HSEsol predicts that ZnCu2CdO4 (P-42m, no. 111) has a volume per atom of 11.3 A^3/atom.
PBEsol predicts that CuRhMo2 (Pmmm, no. 47) has an electronic density of states near the Fermi level (within about 0.2 eV) of 0.657 states/eV per atom, a mean Fermi velocity ⟨vF⟩ of 4.603 10⁵ m/s, a Voigt–Reuss–Hill shear modulus of 110.3 GPa, a VRH Young's modulus of 290.1 GPa, a direction-averaged Drude plasma frequency of 6.603 eV and a direction-averaged resistivity scaling figure of merit (ρ0λ) of 7.347 10⁻¹⁶ Ω m².
vdW-DF3-opt1 predicts that Ta3Se2 (I4/mmm, no. 139) has an electronic density of states near the Fermi level (within about 0.4 eV) of 0.530 states/eV per atom.
PET-OMAD-S (machine-learned potential) gives SnScMg2 (P4/mmm, no. 123) (P = 2 GPa) a volume per atom of 20.4 A^3/atom.
PBEsol predicts that Hf2SiGeO8 (I-4m2) has a maximum phonon frequency at Γ (simulation cell) of 978.2 1/cm and a mixing enthalpy with respect to I41/amd HfSiO4 and I41/amd HfGeO4 of 6.352 meV/atom.
HSE06 predicts that Sc4S4TeSe (C2/m, no. 12) has a volumetric mass density of 3.565 g/cm³, a mean nearest-neighbor separation of 2.594 Å, a lattice constant a of 6.376 Å, a b-axis lattice constant of 12.26 Å, a unit-cell parameter c of 6.377 Å and a ∠(a, c) of the conventional cell of 105.9 deg.
HSE06 gives Zn2Cd4Se2Te3S (P1, no. 1) (-1% (100) biaxial strain) a theoretical electronic band gap of 1.61 eV.
rVV10 predicts that VSTe (P3m1, no. 156) has a C13 of 14.33 GPa, a C33 of 42.14 GPa, a C44 of 6.55 GPa, a maximum site-projected spin moment of 1.142 Bohr magnetons and a Poisson's ratio (Hill) of 0.333.